compound, symmetry, functional, remark, "energy of mixing ΔE_mix (reference states: GeO2 and SnO2, both in space group P42/mnm) [meV/atom]"
orthorhombic ordered Sn0.75Ge0.25O2, "Immm, orthorhombic", optB88-vdW, -, 31.32
orthorhombic ordered Sn0.25Ge0.75O2, "Immm, orthorhombic", GAM, doubtful: it includes the strain energy of another functional's geometry, 38.31